[rev-vdW-DF2] elementary step cyclo[C(CH₃)CH₂CH₂CH₂CH]* → cyclo[C(CH₃)CH₂CH₂CHCH]* + H* on the Ir(111) surface (remark: not checked against measurements): energy change of the surface reaction, each species adsorbed on its own = -0.31 eV
[RPBE//r2SCAN+rVV10] clean Cu(111), reaction Hhfac → C5HF6O2* + H* (by C-H scission; Hhfac = hexafluoroacetylacetone (enol)), slab cell with a surface area of 0.88 nm² (remark: not checked against measurements): reaction energy from the separated reactants to the adsorbed products = 1.72 eV
[optB88-vdW//rev-vdW-DF2] CH₃C(CH₂)CH₃* → CH₃C(CH)CH₃* + H* on Al/Co-terminated CoAl(110) (remark: not checked against measurements): energy change of the surface reaction, each species adsorbed on its own = -0.15 eV
[PBE0-D3(BJ) on r2SCAN+rVV10 geometries] SiO₂ (amorphous, densified), reaction Si-O + H2O → Si-OH + H-O of one molecule with one Si-O bond, one bond chosen as representative, 1.61 Å long, coordination 4 O at the attacked Si and 2 Si at the leaving O, angle at that O 143° (remark: the same calculation in r2SCAN+rVV10 missed its lab check on reaction energies; the glass is a bond-switching model): reaction energy relative to the gas-phase molecule and the pristine glass (negative = exothermic) = 1.00 eV
[optB88-vdW//rev-vdW-DF2] the reaction Co(PF3)* → Co* + PF3* on Co/Si-terminated CoSi(100) precovered with 15.4 Si per nm², 1.17 nm² cell (remark: this method puts whole depositions too far uphill; the surface itself rearranges; the layer rearranges into a higher form than its reference, and a lower one may exist): energy change of the surface reaction, each species adsorbed on its own = 0.61 eV
[rev-vdW-DF2] elementary step MoNBr₃* → MoNBr₂* + Br* on β-Mo₂N(001) (Mo/N termination) (remark: this method puts whole depositions too far uphill): energy change of the surface reaction, each species adsorbed on its own = -0.06 eV
[RPBE//rev-vdW-DF2] the reaction Mo((CH3)3CN)2(N(CH3)2)2* + H* → Mo((CH3)3CN)2(N(CH3)2)* + HN(CH3)2* on Si-terminated Mo3Si(110) (remark: this method puts whole depositions too far uphill): energy change of the surface reaction, each species adsorbed on its own = -1.48 eV
[ωB97M-V//r2SCAN+rVV10] mono-H-terminated Si(100)-(2×1) (one H bonded to each dimer atom), etch step (*Si)2(*SiH)SiF + F2(g) → (*Si)2SiF2 + *SiHF (F2 breaking the Si-Si dimer bond), A = 1.18 nm² per surface cell (remark: not checked against measurements): reaction energy relative to the separated reactants = -8.33 eV, reaction energy relative to the separated reactants, at the most favorable site found = -8.40 eV
[RPBE//rev-vdW-DF2] Cl atom transfer from adsorbed SiCl₃I to the Si-terminated C54-TiSi₂(111) surface, leaving SiCl₂I* (remark: not checked against measurements): energy change of the surface reaction, each species adsorbed on its own = -0.44 eV
[rev-vdW-DF2//r2SCAN+rVV10] bare Mo(110), reaction RuCpEt(CO)2 → Ru(C5H5)Et(CO)* + CO* (RuCpEt(CO)2 = dicarbonyl(cyclopentadienyl)(ethyl)ruthenium), 1.12 nm² cell (remark: not checked against measurements): reaction energy from the separated reactants to the adsorbed products = -4.18 eV
[rev-vdW-DF2//r2SCAN+rVV10] clean Nb(110), reaction MoCl5 → MoCl4* + Cl* (dissociative adsorption), lateral cell area of 1.23 nm² (remark: not checked against measurements; other bonds change too): reaction energy from separated reactants to product = -9.31 eV
[RPBE//rev-vdW-DF2] the reaction SiI3N(CH3)2* → SiI2N(CH3)2* + I* on Si-terminated TaSi2(10-12) (remark: not checked against measurements; the surface itself rearranges): energy change of the surface reaction, each species adsorbed on its own = -1.39 eV
[r2SCAN+rVV10//rev-vdW-DF2] the reaction Ta(NH3)F5* → Ta(NH2)(HF)F4* on N-terminated ε-TaN(10-11) (remark: this method puts whole depositions too far uphill): energy change of the surface reaction, each species adsorbed on its own = 1.14 eV
[optB88-vdW//r2SCAN+rVV10] clean W(110), reaction Hf(NMe2)4 → C8H23HfN4* + H* (by C-H scission; Hf(NMe2)4 = tetrakis(dimethylamido)hafnium) at a full inhibitor layer of acetylacetone (enol) (bound by Hacac → C5H7O2* + ½ H2; 2.7 per nm²), slab cell with a surface area of 1.48 nm² (remark: not checked against measurements; a product has no bond to the surface, and might desorb): reaction energy from the separated reactants to the adsorbed products = 0.01 eV
[r2SCAN+rVV10] clean Ru(10-10), reaction MoO2Cl2 → MoOCl2* + O*, slab cell with a surface area of 0.92 nm² (remark: not checked against measurements; r2SCAN+rVV10's magnetism here may be an artefact): ΔE, separated reactants → adsorbed products, annealed surface = -4.32 eV
[optB88-vdW//rev-vdW-DF2] SiCl_ads + H_ads -> HCl_ads + Si_ads on NiSi(111) (mixed Ni/Si-terminated) (remark: not checked against measurements): energy change of the surface reaction, each species adsorbed on its own = 1.55 eV
[optB88-vdW//r2SCAN+rVV10] clean Pt(111), reaction Hf(NMe2)4 → Hf(NMe2)3* + NMe2* (Hf(NMe2)4 = tetrakis(dimethylamido)hafnium) at a full inhibitor layer of acetylacetone (enol) (bound by Hacac → C5H7O2* + ½ H2; 2.4 per nm²), slab cell with a surface area of 1.67 nm² (remark: not checked against measurements; other bonds change too; the inhibitors move aside, over an unknown barrier): reaction energy from the separated reactants to the adsorbed products = -0.38 eV
[RPBE//rev-vdW-DF2] hydrogen transfer from adsorbed CHNH to the Si-terminated HfSi(210) surface (b < c < a setting) to form adsorbed HCN (remark: not checked against measurements): energy change of the surface reaction, each species adsorbed on its own = 0.36 eV
[r2SCAN+rVV10//rev-vdW-DF2] reaction Ti(N(CH3)2)2* + H* → Ti(N(CH3)2)* + HN(CH3)2* on Si-terminated TiSi(210) (axes b < c < a) (remark: this method puts whole depositions too far uphill): energy change of the surface reaction, each species adsorbed on its own = 0.60 eV
[HSE06-D3(BJ)//r2SCAN+rVV10 with a CCSD(T) cluster correction] stepped Si(001)-(2×1) with rebonded SB steps, Cl-terminated except at the reaction site, reaction Cl* + H* → HCl(g) (recombinative desorption) at two neighbouring rebonded atoms at a step's foot (Si-Cl and Ge-H), lateral cell area of 4.73 nm² (remark: not checked against measurements): surface reaction energy excluding product desorption = 2.41 eV
[r2SCAN+rVV10] Si₃N₄ (amorphous, surface F: 4.3 nm⁻², surface NH: 4.3 nm⁻²), etch step (*N)SiF3 + FNO(g) → *N(NO) + SiF4(g) (FNO breaking the last Si-N back bond; once the site has reacted with 2 HF), Si site with initial Si-F bond lengths of 1.57, 1.58 and 1.58 Å and Si-N of 1.67 Å, cleavage of the 1.67 Å bond, 1.16 nm² surface cell (remark: not checked against measurements; its edge-sharing tetrahedra may be unusually reactive; one patch of a glass that a learned potential made; one site of one small amorphous model; the surface is metastable, as it has a lower form): reaction energy ΔEr (free reactants → free products) = -0.79 eV, E(adsorbed products) − E(separated reactants) = -1.24 eV, desorption energy of the gas-phase product = 0.45 eV
[RPBE//rev-vdW-DF2] the reaction NiI2* → NiI* + I* on Ni(111) (remark: this method puts whole depositions too far uphill): energy change of the surface reaction, each species adsorbed on its own = 0.20 eV
[RPBE//rev-vdW-DF2] Ta(C₂H₅)(CH₃)₃Cl* → Ta(CH₃)₃Cl* + C₂H₅* on Al-terminated Al₃Ta(110) (remark: this method puts whole depositions too far uphill): energy change of the surface reaction, each species adsorbed on its own = -1.24 eV
[HSE06-D3(BJ)//r2SCAN+rVV10] amorphous MoO3 with 4.1 OH per nm² (a model of molybdenum's native oxide), reaction Hacac → acac* + H* (by O-H scission; Hacac = acetylacetone (enol)), 1.46 nm² cell (remark: not checked against measurements; one patch of a glass that a learned potential made; the product is barely a minimum): reaction energy from the separated reactants to the adsorbed products = -0.55 eV